Calculations on Ni2CoS6 (space group #14) with DFT (r2SCAN) yield a crystallographic density Dx of 4.56 g/cm³, a ΔE vs. competing phases of 10 meV per atom and an atomization energy per atom of 3.96 eV/atom. With DFT (r2SCAN), we obtain for ScOsO4 (space group #109) a largest local moment of 1.16 μB and a saturation magnetic polarisation Js of 0.00 T. With DFT (r2SCAN), we obtain for CaC2 (space group #12) a shear elastic modulus of 35 GPa and a modulus of elasticity in tension of 91 GPa. Calculations on Mn2IrO6 (space group C2/m) with r2SCAN+U yield a ΔEf of -1.53 eV/atom. With r2SCAN+rVV10, we obtain for Y2PtSe4 (space group C2/m) a ΔEf of -1.58 eV/atom. With the RPA on formation and cohesion (on r2SCAN's orbitals), we obtain for CaSc2O4 (space group #62) a formation energy in the random phase approximation of -3.71 eV/atom and an atomisation energy per atom within the random phase approximation (RPA) of 6.46 eV/atom. Calculations on BaFeTe3 (space group #14) with DFT (r2SCAN) yield a largest local moment of 2.56 μB, a saturation magnetic polarisation Js of 0.00 T, a magnitude of the spin polarisation of the Fermi-level density of states of 0.00 % and an E(lowest non-FM order) − E(FM) of -42 meV per magnetic atom. Calculations on CrWF6 (space group #11) with r2SCAN+U yield a magnetic moment of 0.00 μB/atom.